At the PBE0-D3(BJ)/SMD//B3LYP-D4 level, the reaction of HCl with SiF3–OSi(OH)3 (model compound for SiO2) that cleaves the Si–O linkage in aqueous solution (associative mechanism, 3 additional explicit waters, preformed etchant complex at 1 mol/L) (remark: this method missed its lab check) shows an overall free-energy barrier ΔG‡ (25 °C, largest climb from the reactants or any earlier minimum) of 78.3 kJ mol⁻¹ and a log10 of the Eyring rate constant per bond (s⁻¹) at 25 °C and 1 M preassociated etchant of -0.9.
At the transition-state theory on r2SCAN+rVV10 level, the reaction N-H* + Mo(NtBu)2(NMe2)2 → N-Mo(NtBu)2(NMe2)* + HNMe2 (Mo(NtBu)2(NMe2)2 = bis(tert-butylimido)bis(dimethylamido)molybdenum) on AlN(0001) with 3/4 ML NH2 and 1/4 ML NH3 on the top-layer Al atoms (1.00 nm² slab cell, gas phase at 10 Pa) (remark: this method missed its lab check on sticking probabilities; a lower path may exist; the polar slab has an unscreened field) shows a log10 of the fraction of impinging molecules that react at 250 °C of -13.1.
According to LAK with a full core hole on r2SCAN geometries, an O atom (neighbours Ga at 1.85 Å (which has 4 O), Zn at 1.87 Å (3 O), In at 2.27 Å (6 O), In at 2.39 Å (6 O); 3.02 Å from the defect) at an O vacancy (charge 0; the missing O was bonded to 2 Ga and 1 Zn; nearest metals Ga at 1.6 Å, Ga at 1.6 Å, Zn at 2.0 Å, Zn at 3.8 Å and In at 3.8 Å) in InGaZnO4 with an amorphous structure (broadening width 1 eV, energies corrected to reproduce the experimental peak in ZnO) (remark: not checked against measurements; a learned potential made the glass) has an O K-edge absorption cross section at the 1st of 3 peaks of 0.95 Mb, an O K-edge XANES peak height (absolute cross section, 2nd of 3 peaks) of 0.84 Mb and an absolute height of the 3rd of 3 oxygen K-edge absorption peaks of 0.38 Mb.
According to harmonic transition-state theory on r2SCAN+rVV10//rev-vdW-DF2, the surface step NH3* + F* ⟶ NH2* + HF* on Al3Ta(110) terminated by Al (remark: the same calculation in rev-vdW-DF2 missed its lab check on barriers) has a log10 of the site-normalized backward rate constant in s⁻¹ at unit coverages, 300 °C of 8.6.
According to HSE06, hexagonal Pd2Ge (P-62m, no. 189) (crystal structure from r2SCAN) has a G/A (ballistic) across (0001) of 0.509 ×10¹⁵ S/m², a G/A (ballistic) across (10-10) of 0.381 ×10¹⁵ S/m², a G/A (ballistic) across (11-20) of 0.382 ×10¹⁵ S/m² and a G/A (ballistic) across (10-11) of 0.469 ×10¹⁵ S/m².
According to scalar-relativistic Hartree-Fock, the isolated neutral Tc–Ir diatomic system (lowest state found, referenced to the free atoms) (remark: not checked against measurements; lacks spin-orbit coupling, which matters here) has a V(r = 1.1 Å) of 146.6 eV, a V(r = 1.2 Å) of 90.00 eV, a V(r = 1.3 Å) of 54.98 eV, a V(r = 1.4 Å) of 33.71 eV, a V(r = 1.5 Å) of 20.94 eV and a V(r = 1.6 Å) of 13.41 eV.
At the rev-vdW-DF2 level, the band of the rock of CH3 bonded to Si (the highest in wavenumber of 3 such; 3 modes per cell) at the reacting site after the step O-H* + SiMe3(NMe2) → O-SiMe3* + HNMe2 on hydroxylated MgO(111), with 13.1 bridging OH per nm² (cell area 0.9 nm²) (remark: such values missed their lab check in r2SCAN+rVV10; the product may have lower forms) shows a harmonic vibrational frequency (intensity-weighted average) of 817 cm-1.
According to transition-state theory on optB88-vdW//r2SCAN+rVV10, the reaction N-H* + MoO2Cl2 → N-MoO2Cl* + HCl at a full inhibitor layer of CF3COOH (bound by CF3COOH + NH2* → C2O2F3* + NH3; 3.4 per nm²), less one molecule per cell, on amorphous Si3N4, surface groups: 4.3 NH2/nm² + 4.3 NH/nm² (1.16 nm² slab cell, gas phase at 10 Pa) (remark: not checked against measurements; its edge-sharing tetrahedra may be unusually reactive; one patch of a glass that a learned potential made; the slab has a lower form; with estimated vibrations) has a log10 of the net turnover frequency in s⁻¹ at 250 °C, neglecting competing reactions of -1.7, a log10 of the net turnover frequency in s⁻¹ at 400 °C, neglecting competing reactions of -1.5 and a log10 of the net turnover frequency in s⁻¹ at 550 °C, neglecting competing reactions of -1.4.
According to ωB97M-V//ωB97X-D3(BJ), gaseous IrHF (name: fluorohydridoiridium) (remark: not checked against measurements) has a vertical photodetachment energy of the anion of 2.69 eV.
According to RPBE//rev-vdW-DF2, Si3H8/CoSi2(111) (Si-terminated, Si precoverage 16.1 nm⁻²) (surface cell area 1.12 nm²) (remark: the same calculation in rev-vdW-DF2 missed its lab check on clean surfaces) has a surface binding energy of the adsorbate, Eb (negative if bound) of 0.28 eV and an E_ads − E_ads(clean surface), positive if weaker of 0.00 eV.
According to TASK on r2SCAN geometries, N-doped Ge (Fd-3m, 3.12 at.% substitutional N, 1.4×10²¹ cm⁻³) (periodic charge-neutral doping, pristine r2SCAN lattice constants, SOC not included, using the L-valley conduction band edge) (remark: not checked against measurements) has a ΔE_VBM (doped minus undoped, host cores aligned) of -0.159 eV, an unfolded weight at the valence band edge Ev of 86 % and a N contribution to the valence band maximum of 3.5 %.
According to CCSD(T)//ωB97X-D3(BJ), the gas-phase dissociative ionization e⁻ + MeN=CH2 → CH3NCH + H⁺ + 2 e⁻ (parent molecule: N-methylmethanimine) has a 0 K thermochemical threshold energy of 17.71 eV.
According to r2SCAN+rVV10, (Be, Si)-codoped w-AlN with Be on 16.7% and Si on 16.7% of cation sites (cell and ions relaxed to zero stress, single Al32Be8Si8N48 SQS cell) has an effective coordination of Al atoms of 3.9, an average first-shell bond length of Al of 1.875 Å, an effective coordination of Be atoms of 3.6, an average first-shell bond length of Be of 1.780 Å, an effective coordination of Si atoms of 3.9 and an average first-shell bond length of Si of 1.761 Å.
According to r²SCAN, the Σ17 (223)[1-10] symmetric tilt grain boundary in fluorite NiSi2 (remark: not checked against measurements; a lower structure may exist; may depend on the cell's size) has an EGB of 0.827 J m-2 and a V_exc per unit area of 0.48 Å.
At the ωB97M(2)//PBE0-D3(BJ) level, the gas-phase reaction Sn(dmamp)2 + H2O → Sn(OH)(dmamp) + Hdmamp (dmamp: 1-dimethylamino-2-methyl-2-propoxo) (remark: not checked against measurements; the barrier from the reactants' complex may be much higher) shows an enthalpy of activation at 298 K (one step, relative to separated reactants) of 39.2 kJ mol⁻¹.
According to HSE06 on r2SCAN geometries, an O atom (bonded to 2 In and 1 Ga; 3.45 Å from the defect) at interstitial H (charge -1; as a hydroxyl; nearest metals Ga at 2.4 Å, In at 2.8 Å, In at 2.9 Å, In at 3.1 Å and Ga at 3.1 Å) in amorphous In-Ga-Zn oxide (In:Ga:Zn = 3:2:1) (remark: such values missed their lab check; a learned potential made the glass; metals trap two of the electrons, and in HSE06 such forms are almost never as stable as charge +1; includes a lasting rearrangement of the glass) has a ¹⁷O quadrupole coupling constant (C_Q) of 5.25 MHz.
According to transition-state theory on r2SCAN+rVV10, the reaction [C8H18O3P]* + Ru(tmm)(CO)3 → [C8H18O3P]Ru(tmm)(CO)2* + CO (Ru(tmm)(CO)3 = tricarbonyl(trimethylenemethane)ruthenium) at a full inhibitor layer of octylphosphonic acid (bound by OctPO3H2 + OH* → PC8H18O3* + H2O; 0.7 per nm²) on methylated amorphous SiO2 (a model of SiOCH), with 2.8 Si-CH3 and 1.4 OH per nm² (1.45 nm² cell, gas at 10 Pa) (remark: not checked against measurements; an unconfirmed saddle; one patch of a glass that a learned potential made; the separated products may be too high; the slab may have a lower form; with estimated vibrations) has a log10 of the net turnover frequency in s⁻¹ at 150 °C, neglecting competing reactions of -17.3, a log10 of the net turnover frequency in s⁻¹ at 250 °C, neglecting competing reactions of -14.1 and a log10 of the net turnover frequency in s⁻¹ at 350 °C, neglecting competing reactions of -11.9.
According to r²SCAN, the asymmetric Σ9 (11 11 -1)/(-1-11) grain boundary with tilt axis [1-10] in face-centered cubic rhodium (remark: not checked against measurements) has a separation energy per unit area with respect to the crystal's relaxed free surfaces of 3.58 J m-2 and a work of separation of the perfect crystal along the grain boundary planes of 4.88 J m-2.
According to HSE06 on r2SCAN geometries, an O atom (bonded to 3 In and 1 Zn; 3.40 Å from the defect) at an O vacancy holding two H (charge +2; as one H on metal and a hydroxyl; the missing O was bonded to 4 In; nearest metals In at 1.9 Å, In at 2.2 Å, In at 2.3 Å, In at 2.3 Å and Zn at 3.5 Å) in amorphous In-Zn-O with In:Zn = 1:1 (remark: such values missed their lab check; a learned potential made the glass) has a ¹⁷O quadrupole coupling constant (C_Q) of -3.77 MHz.
At the HSE06 (relaxed in HSE06) level, N occupying the oxygen site in amorphous 5:1:6 In-Ga-Zn oxide (at an O site with original Zn–O bonds of 2.02 and 2.03 Å and In–O bonds of 2.17 and 2.19 Å) (remark: a learned potential made the glass; not checked against measurements, and a related check on crystals missed; one site in one model) shows an E_CBM - E(0/+) of 0.43 eV, an E_CBM - E(-/0) of 0.37 eV, an E(-/+) - E_VBM of 1.77 eV, an E(0/+) - E_VBM of 1.74 eV and an E(-/0) - E_VBM of 1.80 eV.
According to transition-state theory on r2SCAN+rVV10, bis(dimethylamino)dimethylsilane adsorbed on disordered RuO2 on Ru(0001) with an OH density of 3.8 nm⁻² (ruthenium native-oxide model) (1.57 nm² supercell) (remark: not checked against measurements; includes a change of the surface's moments; includes a rearrangement of the surface; one patch of a glass that a learned potential made) has an Arrhenius activation energy of molecular desorption at 250 °C of 1.48 eV, a log10 of the prefactor of molecular desorption in s⁻¹ at 250 °C of 20.2, a lg(k_des/s⁻¹), molecular desorption, T = 150 °C of 2.5, a lg(k_des/s⁻¹), molecular desorption, T = 250 °C of 5.9, a lg(k_des/s⁻¹), molecular desorption, T = 350 °C of 8.2 and a lg(k_des/s⁻¹), molecular desorption, T = 450 °C of 9.8.
According to HSE06 on r2SCAN+rVV10 geometries, wurtzite Al0.75Sc0.25N with 2.08% Gd on the cation sublattice (zero external stress, single Al35Sc12GdN48 SQS cell, lowest-lying free (unconstrained) switching path found, 48-f.u. cell) (remark: not checked against measurements) has a barrier height for polarization switching of 71.3 meV per formula unit.
At the LDA level, the AbA-CaC-AbA-BaB stacking polytype of 4-layer MoSe2 (site letters run upward through the stack, cations lowercase and anions uppercase) (remark: not checked against measurements; the LDA lacks long-range dispersion) shows a per-interface interlayer cohesive energy of 13.12 meV Å⁻².
According to transition-state theory on HSE06-D3(BJ)//r2SCAN+rVV10, bis(tert-butylimido)bis(dimethylamido)molybdenum adsorbed on OH-terminated amorphous Al2O3 (7.2 OH nm⁻²) (2.22 nm² supercell) (remark: not checked against measurements; includes a surface proton's move; one patch of a glass that a learned potential made; the slab has a lower form) has an Arrhenius activation energy of molecular desorption at 250 °C of 1.69 eV, a lg(k_des/s⁻¹), molecular desorption, T = 150 °C of 4.5, a lg(k_des/s⁻¹), molecular desorption, T = 250 °C of 8.3, a lg(k_des/s⁻¹), molecular desorption, T = 350 °C of 10.9 and a lg(k_des/s⁻¹), molecular desorption, T = 450 °C of 12.8.